First-principles data

* single-layer CuSbP$_{2}$Se$_{6}$ with the CuInP$_{2}$S$_{6}$ structure, relaxed from a polar start, dipole pointing up: r2SCAN+rVV10 (remark: not checked against measurements; another form is lower than the polar one) thickness d (outermost atomic plane to outermost atomic plane) 3.56 Å, 2D electric polarization along the upward surface normal 2.35 pC/m, out-of-plane electrostatic potential difference Δφ, vacuum above minus below 0.265 V
* monolayer ZrOI₂ in the NbOI₂ structure, energy-minimized from a polar starting model: r2SCAN+rVV10 (remark: not checked against measurements; it has no polar well) thickness d (outermost atomic plane to outermost atomic plane) 4.19 Å
* monolayer α-In$_{2}$Se$_{3}$-type Al$_{2}$SeTe$_{2}$ whose planes run Se, Al, Te, Al, Te from the bottom, relaxed from a polar start, fourfold metal below and sixfold above: DFT (LDA) (remark: not checked against measurements; rough, as the gap is nearly or fully closed; another form is lower than the polar one) thickness d (outermost atomic plane to outermost atomic plane) 6.67 Å, z$_{X}$,mid − (z$_{M1}$ + z$_{M2}$)/2 0.420 Å, 2D electric polarization along the upward surface normal -11.12 pC/m, out-of-plane electrostatic potential difference Δφ, vacuum above minus below -1.256 V